DFT results

We ran DFT (r2SCAN) on neutral Hf on the Ti site (Hf_Ti) (next to 4 C and 2 N) in TiHfCN in Pmm2 (32-atom host supercell) and found that its density of electronic states g(E) within roughly 0.4 eV on either side of the Fermi level is 0.266 states/eV per atom.